| formula | space group | functional | lowest zone-center optical phonon frequency (negative if imaginary) [cm^-1] | electron-phonon coupling strength λ | electronic mean free path at T = 300 K [nm] |
|---|---|---|---|---|---|
| ordered Nb₀.₅Ta₀.₅Mo₂ | Cmmm, No. 65 | PBEsol | 163.2 | 0.215 | 21.26 |